{"formula": "CO on O-capped TiN(111), one full O layer on the next layer's N sites", "case": "intact molecule, surface coverage 1.08 nm^-2", "xc": "r2SCAN+rVV10", "remark": "not checked against measurements; an idealized termination", "adsorption energy, negative when adsorption is favourable [eV]": -0.13}
{"formula": "InGaZnO4", "sg": "P2/m", "case": "Ga on Zn's site next to N on O's site, Ga and Zn ordered in rows, charge +1, spin 1/2, on the O site with 2 Ga and 2 Zn at a mean 2.03 Å, about Cs symmetry, nucleus: N with 3 Ga at 1.93 to 1.96 Å, part of the defect and with the most spin", "xc": "DD-PBE0 on HSE06 geometries", "¹⁴N isotropic hyperfine coupling constant [MHz]": 32.7, "axial part b of the ¹⁴N hyperfine interaction (A∥ = a_iso + 2b) [MHz]": 39.8, "¹⁴N nuclear quadrupole coupling constant [MHz]": 4.19, "net unpaired spin inside the atomic Voronoi polyhedron [electrons]": 0.851}
{"formula": "amorphous TiO2 slab with a surface OH density of 4.1 nm⁻² after a single ligand exchange between Ru(EtCp)2 and O-H* giving O-Ru(EtCp)* and HEtCp", "case": "reaction Ru(EtCp)* + H2 → RuH(EtCp)* + H* (with that H on an atom that held the fragment), supercell area of 1.46 nm²", "xc": "r2SCAN+rVV10", "remark": "not checked against measurements; one patch of a glass that a learned potential made", "ΔE‡ relative to the separated reactants [eV]": 0.29, "adsorbed-product state energy with respect to the isolated reactants [eV]": -0.68}
{"formula": "bimolecular gas-phase exchange BCl3 + BH3 → BHCl2 + BH2Cl", "xc": "ωB97M-V//ωB97X-D3(BJ)", "remark": "not checked against measurements", "enthalpy of reaction at 298 K [kJ/mol]": -25.3, "reaction free energy ΔG at 100 °C and 1 bar [kJ/mol]": -34.4, "reaction free energy ΔG at 200 °C and 1 bar [kJ/mol]": -36.6, "reaction free energy ΔG at 300 °C and 1 bar [kJ/mol]": -38.7, "reaction free energy ΔG at 400 °C and 1 bar [kJ/mol]": -40.8}
{"formula": "monoclinic (P21/c) ZrO2 with Ge on 3.12% of the cation sites and uncompensated vacancies on 3.12% of the O sites", "case": "stress-free, one quasi-random Zr31GeO62 cell", "xc": "r2SCAN meta-GGA", "remark": "not checked against measurements", "shortest edge length of the pseudo-cubic unit cell [Å]": 5.150, "b_pc (a_pc ≤ b_pc ≤ c_pc) [Å]": 5.220, "longest pseudocubic lattice parameter [Å]": 5.340}
{"formula": "amorphous multicomponent oxide with In, Ga and Zn cations in a mole ratio of 3:2:1", "case": "In atom (neighbours O at 2.05, 2.13, 2.13, 2.19 and 2.22 Å; nearest metal In at 3.06 Å; 4.76 Å from the defect) at an O vacancy (charge +1; the missing O was bonded to 1 In and 2 Ga; nearest metals In at 2.1 Å, Ga at 2.2 Å, Ga at 2.4 Å, Ga at 3.2 Å and In at 3.8 Å)", "xc": "LAK on r2SCAN geometries", "remark": "not checked against measurements; a learned potential made the glass; the isotropic part lacks core polarization; this form is never the stable one in HSE06", "isotropic part of the ¹¹⁵In hyperfine tensor [MHz]": 43.1, "¹¹⁵In hyperfine coupling tensor principal component (smallest in magnitude) [MHz]": 41.4, "intermediate-magnitude principal value of the ¹¹⁵In hyperfine tensor [MHz]": 41.6, "principal value of A(¹¹⁵In) with the largest magnitude [MHz]": 46.4}
{"formula": "second transition state in the aqueous cleavage of the Si-O bond of Si(OH)3-OCH3 (a cluster model of deposited SiO2) by HF with H3O⁺", "case": "3 further explicit waters, etchant at 1 mol/L, its parts already together, associative path; at this point: Si-O breaks", "xc": "ωB97M-V/SMD//B3LYP-D4", "Wiberg bond order between the central Si and the leaving O": 0.11, "intrinsic atomic orbital partial charge on the central silicon atom [e]": 2.00, "net atomic charge of the leaving O from IAO population analysis [e]": -0.61}
{"formula": "excess Al atom in non-crystalline Y2O3", "case": "charge state +3, averaged over the lowest-energy site in each cell", "xc": "r2SCAN meta-GGA", "remark": "this method missed its lab check; a learned potential made the glass", "nearest-neighbour distance from Al [Å]": 1.79}
{"formula": "CH3CH2I on Ni(111)", "xc": "r2SCAN+rVV10//rev-vdW-DF2", "remark": "the same calculation in rev-vdW-DF2 missed its lab check", "surface binding energy of the adsorbate, E_b (negative if bound) [eV]": -1.18, "E_form (ref. CH4(g), HI(g), H2(g)) [eV]": 0.20}
{"formula": "amorphous Ta2O5 surface with an OH density of 4.7 nm⁻²", "case": "reaction O-[C3H9Si]* + HfCl4 → O-HfCl3* + [C3H9Si]Cl at a full inhibitor layer of (dimethylamino)trimethylsilane (bound by SiMe3(NMe2) + H* → SiC3H9* + C2H7N; 3.9 per nm²), supercell area of 1.27 nm²", "xc": "rev-vdW-DF2//r2SCAN+rVV10", "remark": "not checked against measurements; one patch of a glass that a learned potential made; the slab has a lower form", "adsorbed-product state energy with respect to the isolated reactants [eV]": 0.96, "reaction energy from the separated reactants to the separated products [eV]": 0.10}
{"formula": "elementary step Pt(CH3)2* → Pt(CH2)(CH3)* + H* on the Si-terminated (011) surface of PtSi (axes b < a < c)", "xc": "rev-vdW-DF2", "C-H separation at the saddle point for the dissociating bond [Å]": 1.77, "modulus of the imaginary harmonic frequency of the transition structure on a rigid slab [cm^-1]": 760, "Bader charge on the adsorbate in the transition state (net) [e]": -0.64, "E_ZPE(TS) − E_ZPE(IS) [eV]": -0.14}
{"formula": "gas-phase reaction GaCl3(CO) → GaCl3 + CO", "xc": "PBE0-D3(BJ)", "interatomic distance from gallium to the carbon atom of the leaving ligand in the reactant [Å]": 2.312, "Σ(Wiberg-Mayer bond orders) to the leaving ligand": 0.40, "relaxed force constant of the dissociating bond [N/m]": 30, "atoms-in-molecules (AIM) charge on the leaving ligand in the reactant [e]": 0.06, "electronic bond dissociation energy without fragment relaxation [kJ/mol]": 47}